Simulation summary

formula	space group	functional	remark	result
Ti4AgAl5	P4/mmm	r2SCAN meta-GGA	-	Ti–Al nearest-neighbor distance 2.79 angstrom; first-neighbor distance r(Ag–Ag) 2.84 angstrom; first-neighbor distance r(Al–Al) 2.84 angstrom
InLaTeO₆	#163	HSE06 hybrid DFT	-	calculated direct gap Eg^dir 4.81 eV; calculated band-gap energy (incl. SOC) 4.77 eV; calculated smallest same-k valence-to-conduction gap with SOC 4.80 eV
V₆SiP	#200	r2SCAN meta-GGA	-	colour parameter L* 82; color coordinate a* 0.00; b* value 1; C*ab 1
RbKHgF6	P3m1	r2SCAN meta-GGA	-	conduction-band effective mass parallel to the ab plane 3.6 mₑ
SnNbHf	#129	r2SCAN meta-GGA	-	ωp 4.04 eV; √⟨v_F²⟩ 5.51 ×10⁵ m/s; λ × ρ0 18.3 ×10⁻¹⁶ Ω m²; lowest plasma frequency ωp 2.91 eV; maximum Drude plasma frequency 4.50 eV; electrical resistivity times electron mean free path (ρ·λ) for transport along the best axis 15.8 ×10⁻¹⁶ Ω m²
Zn₂GeF₈	#12	r2SCAN meta-GGA	-	unsigned quadrupole coupling constant (QCC) of Ge 12.5 MHz; highest NQR transition frequency for Ge 2.08 MHz
Laves phase Fe₃U₂Ge	-	r2SCAN meta-GGA	-	Vzz at the Fe nucleus -1.68 ×10²¹ V/m²; asymmetry parameter of the electric field gradient at Fe 0.28; Vzz at the Ge nucleus 0.61 ×10²¹ V/m²; asymmetry parameter of the electric field gradient at Ge 0.00; unsigned quadrupole coupling constant (QCC) of Ge 2.88 MHz; highest NQR transition frequency for Ge 0.480 MHz
VBaSeS₂	#38	r2SCAN meta-GGA	-	average Ba Bader charge 1.55 e; average V Bader charge 1.53 e; average Se Bader charge -0.97 e; average S Bader charge -1.06 e
AgAs2O6	C2/c	r2SCAN meta-GGA	elastically unstable	elastic constant C46 -8.3 GPa
MnCdSrF₆	#102	r²SCAN+U	-	hole effective mass in the ab plane 5.2 mₑ; hole effective mass along c 45 mₑ
SnVSbO6	P-31c	HSE06 hybrid DFT	-	calculated band gap 1.99 eV
RuCoFeV	#47	r2SCAN meta-GGA	-	interband contribution to ε2 at 0.5 eV 54; interband contribution to ε2 at 0.75 eV 37; interband contribution to ε2 at 1 eV 32; interband contribution to ε2 at 1.25 eV 33; interband contribution to ε2 at 1.5 eV 43; interband contribution to ε2 at 2 eV 32
HfNb3Sn2C2	P3m1	r2SCAN meta-GGA	-	unscreened plasma energy of the conduction electrons 4.86 eV; minimum unscreened plasma energy over polarizations 2.95 eV; lowest plasmon energy 18.16 eV; αs (opaque sample) 42 %; T_vis of a 10 nm film 29 %; hyperbolic spectral bandwidth Δ(ħω) 0.00 eV
InTi₄GeN₂	#187	r2SCAN meta-GGA	-	cell volume per atom 13.5 Å^3/atom
Ca2Ni2Al3	C2/m	r2SCAN meta-GGA	-	Ca 3d PDOS at EF (states/eV/Ca atom) 0.31; Ni 3d PDOS at EF (states/eV/Ni atom) 0.32; Al 3p PDOS at EF (states/eV/Al atom) 0.34
Au₂Cu₅Pd₂	#12	r2SCAN meta-GGA	-	first-neighbor distance r(Cu–Cu) 2.48 angstrom; Pd–Cu nearest-neighbor distance 2.60 angstrom; Cu–Au nearest-neighbor distance 2.61 angstrom